formula  space group  case  theory  remark  specific surface energy [J m-2]
Ba2InO4  I4/mmm, #139  (001) slab, film 6.6 angstroms in thickness  DFT-PBEsol  -  0.5
ZrPd5Ag2  I4/mmm, #139  (100) slab, film 4.0 angstroms in thickness  DFT-r2SCAN  -  1.6
BaAg4As2  P42/mnm  (001) surface, 4.3 Å film  vdW-DF2  doubtful: it includes the strain energy of another functional's geometry  0.6
Cd2P3I  C2/c, #15  (010) slab, film 13.9 angstroms in thickness  BEEF-vdW  doubtful: it includes the strain energy of another functional's geometry  0.8
GaI2  C2, #5  (100) slab, film 20.6 angstroms in thickness  DFT-PBEsol  -  0.1
Sr2PdO4  Pbam  (010) surface, 4.9 Å film  OFR2  doubtful: it includes the strain energy of another functional's geometry  1.6
Y2ScIn2  P4/mbm, #127  (101) slab, film 7.6 angstroms in thickness  DFT-HSE06  doubtful: it includes the strain energy of another functional's geometry  1.3
BaPtGe  P2_13, #198  (001) slab, film 6.7 angstroms in thickness  PET-OMAD-S (machine-learned potential)  -  0.9
Rb2NiAs2  Cmcm  (100) surface, 6.8 Å film  BEEF-vdW  doubtful: it includes the strain energy of another functional's geometry  0.3
K3BP2  C2/c, #15  (110) slab, film 12.3 angstroms in thickness  DFT-HSE06  -  0.2
MnPdNiGa  I-4m2, #119  (100) slab, film 9.5 angstroms in thickness  DFT-r2SCAN  -  1.7
Pt8Al  I4/mmm  (100) surface, 8.3 Å film  DFT-PBEsol  -  2.5
NbSn2  I4/mcm, #140  (100) slab, film 10.3 angstroms in thickness  SCAN+rVV10  doubtful: it includes the strain energy of another functional's geometry  1.8
Au2GeBi2  P-1, #2  (010) slab, film 6.0 angstroms in thickness  DFT (LDA)  doubtful: it includes the strain energy of another functional's geometry  0.7
Y5PdIn4  P4/mmm, #123  (110) slab, film 5.0 angstroms in thickness  DFT-HSE06  doubtful: it includes the strain energy of another functional's geometry  0.9
pyrite-type RhO2  -  (110) slab, film 5.1 angstroms in thickness  DFT-r2SCAN  -  2.0
Ba4Ag2N  P2_1/m, #11  (010) slab, film 3.8 angstroms in thickness  PET-OMAD-S (machine-learned potential)  doubtful: the cells may differ in a second way, such as a distortion that only some of them made, so their differences needn't come from the stated change  0.3
AuInSn  F-43m, #216  (110) slab, film 9.3 angstroms in thickness  r²SCAN+SOC  doubtful: it includes the strain energy of another functional's geometry  0.5
Cu4As  I4/m, #87  (110) slab, film 8.2 angstroms in thickness  WC  doubtful: it includes the strain energy of another functional's geometry  0.3
CoNiGeSi  Pmm2, #25  (110) slab, film 6.7 angstroms in thickness  PET-OMat-S (machine-learned potential)  doubtful  1.0
CaIr2GaSi  P4/nmm, #129  (100) slab, film 6.2 angstroms in thickness  DFT-r2SCAN  -  1.6
Mn4RhCo3  I4/mmm  (100) surface, 10.1 Å film  BEEF-vdW  doubtful: it includes the strain energy of another functional's geometry  2.3
VHfTaC3  I4mm  (100) surface, 9.4 Å film  DFT-r2SCAN  -  3.2
Rb3NiO2  P4_2/mnm, #136  (100) slab, film 12.5 angstroms in thickness  DFT-HSE06  doubtful: it includes the strain energy of another functional's geometry  0.4